First-principles data

r2SCAN+rVV10 with HSE06 band edges run on antiperovskite Ti3AlN(110)/hexagonal CaIn2P2(10-10) contact (remark: this method failed a lab check: a barrier's change between two metals on one substrate) finished: electron injection barrier = 1.13 eV, hole injection barrier = 0.0143 eV
r2SCAN+rVV10 run on fcc Al(111) deposited on orthorhombic Sc2S3(001) finished: minimum atom–atom distance between film and substrate = 2.43 Å, interface dipole = -0.169 eV
r2SCAN+rVV10 run on Fm-3m Rh(100) on Fm-3m TiN(100) finished: work of interfacial separation = 3.00 J/m², minimum atom–atom distance between film and substrate = 2.13 Å, work function of the film minus that of the substrate = 2.38 eV
r2SCAN+rVV10 run on body-centered tetragonal In(101) deposited on tetragonal Ta5Si3(101) finished: work of interfacial separation = 2.56 J/m², minimum atom–atom distance between film and substrate = 2.86 Å, work function of the film minus that of the substrate = 0.0662 eV
r2SCAN+rVV10 run on F-43m CdS(110) on R-3m SmSI(0001) finished: work of interfacial separation = 0.209 J/m², minimum atom–atom distance between film and substrate = 3.45 Å, interface dipole = 0.457 eV
r2SCAN+rVV10 run on orthorhombic Ti6Ge5(010) deposited on monoclinic As2Te3(100) finished: minimum atom–atom distance between film and substrate = 2.39 Å, interface dipole = -0.901 eV
r2SCAN meta-GGA run on FeGaMn (Pnma), (001)-oriented surface finished: surface formation energy = 1.67 J/m²
r2SCAN+rVV10 with HSE06 band edges run on tetragonal La2O2Te(101)/trigonal MgCl2(0001) heterostructure finished: VBM of the film relative to the substrate = 5.96 eV, CBM of the film relative to the substrate = 1.57 eV
HSE06 with r2SCAN's spin-orbit shift run on HfSeS on MoSeS finished: calculated bandgap of the bottom layer = 1.94 eV, calculated bandgap of the top layer = 1.41 eV
r2SCAN+rVV10 with HSE06 band edges run on Pnma La2TiO5(001) on P4mm BaTiO3(110) finished: VBM of the film relative to the substrate = -0.703 eV, CBM of the film relative to the substrate = 1.11 eV
r2SCAN+rVV10 run on fcc Au(111) deposited on tetragonal HfO2(100), fit 4 finished: minimum atom–atom distance between film and substrate = 2.45 Å, interface dipole = 0.961 eV
r2SCAN meta-GGA run on C in Cu at 400 K finished: ΔG_seg at grain boundaries = -0.802 eV, grain boundary segregation energy for the lowest-energy site = -0.960 eV, volume misfit of the solute atom = 9.58 Å3
r2SCAN+rVV10 run on orthorhombic HfSi2(001) deposited on C49 ZrSi2(001), fit 4 finished: work of interfacial separation = 3.64 J/m², minimum atom–atom distance between film and substrate = 2.38 Å, work function of the film minus that of the substrate = 0.0710 eV
r2SCAN+rVV10 with HSE06 band edges run on SiO2(001) (I-42d)/C-type Pr2O3(100) heterostructure (remark: 4f levels left out) finished: VBM of the film relative to the substrate = -2.51 eV, CBM of the film relative to the substrate = 0.270 eV
r2SCAN+rVV10 run on orthorhombic NiSi(111) deposited on cubic TaN(100) finished: work of interfacial separation = 2.91 J/m², minimum atom–atom distance between film and substrate = 1.92 Å, work function of the film minus that of the substrate = 1.51 eV
r2SCAN+rVV10 with HSE06 band edges run on tetragonal MgH2(110)/cubic ZnSe2(110) heterostructure, fit 2 finished: VBM of the film relative to the substrate = -2.60 eV, CBM of the film relative to the substrate = 0.630 eV